Calculated properties

amorphous SiO2 with 4.1 OH per nm², reaction O-H* + Ru(cymene)(chd) → O-Ru(chd)(cymene·H)* (Ru(cymene)(chd) = (1,3-cyclohexadiene)(p-cymene)ruthenium) at a full inhibitor layer of (dimethylamino)trimethylsilane (bound by SiMe3(NMe2) + H* → SiC3H9* + C2H7N; 2.8 per nm²), 1.45 nm² cell by optB88-vdW//r2SCAN+rVV10 (remark: not checked against measurements; from a constrained structure, not a true saddle; includes a rearrangement of the surface; one patch of a glass that a learned potential made; the slab has a lower form) → transition-state energy (relative to the separated reactants) 3.44 eV, activation barrier (from the adsorbed state) 4.43 eV, shift of the transition-state energy by the inhibitor (inhibited less uninhibited surface, each at its best site) 3.51 eV
clean W(110), reaction [C5H4N]* + HfCp2Me2 → Me* + [C5H4N]Hf(C5H5)2Me* (HfCp2Me2 = bis(cyclopentadienyl)dimethylhafnium) at a full inhibitor layer of pyridine (bound by pyridine → C5H4N* + ½ H2; 4.7 per nm²), less one molecule per cell,, 1.48 nm² periodic slab model by rev-vdW-DF2//r2SCAN+rVV10 (remark: not checked against measurements; from a constrained structure, not a true saddle) → transition-state energy (relative to the separated reactants) 1.07 eV, activation barrier (from the adsorbed state) 2.11 eV
clean Mo(110), reaction Mo(CO)6 → Mo(CO)5* + CO* at a full inhibitor layer of trimethoxy(phenyl)silane (bound by SiPh(OMe)3 → SiC9H13O3* + ½ H2; 1.3 per nm²), 1.54 nm² periodic slab model by r2SCAN+rVV10 (remark: not checked against measurements; from a constrained structure, not a true saddle) → transition-state energy (relative to the separated reactants) -3.57 eV, shift of the transition-state energy by the inhibitor (inhibited less uninhibited surface, each at its best site) 1.75 eV
clean Ru(0001), reaction RuO4 → RuO3* + O* at a full inhibitor layer of acetylacetone (enol) (bound by Hacac → C5H7O2* + ½ H2; 2.5 per nm²), 1.57 nm² periodic slab model by rev-vdW-DF2//r2SCAN+rVV10 (remark: not checked against measurements; the inhibitors move aside, over an unknown barrier) → transition-state energy (relative to the separated reactants) -2.77 eV, shift of the transition-state energy by the inhibitor (inhibited less uninhibited surface, each at its best site) 1.76 eV, reaction energy (from the separated reactants to the adsorbed products) -3.83 eV
bare TiN(100), reaction [CH3S]* + Ru(tmm)(CO)3 → [CH3S]Ru(tmm)(CO)2* + CO (Ru(tmm)(CO)3 = tricarbonyl(trimethylenemethane)ruthenium) at a full inhibitor layer of methanethiol (bound by MeSH → CH3S* + ½ H2; 6.2 per nm²), less one molecule per cell,, 1.78 nm² cell by r2SCAN+rVV10 (remark: not checked against measurements; an unconfirmed saddle) → transition-state energy (relative to the separated reactants) 1.50 eV, activation barrier (from the adsorbed state) 1.85 eV
β-Si3N4(0001) with 6.0 Si-H and 6.0 NH per nm², reaction Si-H* + RuO4 → Si-(RuO4·H)*, 1.50 nm² cell by optB88-vdW//r2SCAN+rVV10 (remark: r2SCAN+rVV10 missed its lab check on barriers) → transition-state energy (relative to the separated reactants) -0.25 eV
amorphous HfO2 with 6.7 OH per nm², reaction O-H* + Ru(tmm)(CO)3 → O-Ru(CO)3(tmm·H)* (Ru(tmm)(CO)3 = tricarbonyl(trimethylenemethane)ruthenium) at a full inhibitor layer of (dimethylamino)trimethylsilane (bound by SiMe3(NMe2) + H* → SiC3H9* + C2H7N; 2.5 per nm²), less one molecule per cell,, 1.19 nm² cell by optB88-vdW//r2SCAN+rVV10 (remark: not checked against measurements; one patch of a glass that a learned potential made) → transition-state energy (relative to the separated reactants) 0.90 eV, activation barrier (from the adsorbed state) 1.86 eV, shift of the transition-state energy by the inhibitor (inhibited less uninhibited surface, each at its best site) 0.64 eV, reaction energy (from the separated reactants to the adsorbed products) -0.36 eV
amorphous Al2O3 with 7.2 OH per nm², reaction O-H* + RuO4 → O-RuO3(OH)*, 1.11 nm² cell by r2SCAN+rVV10 (remark: this method missed its lab check on barriers; one patch of a glass that a learned potential made; other bonds change too; the slab has a lower form) → transition-state energy (relative to the separated reactants) 0.37 eV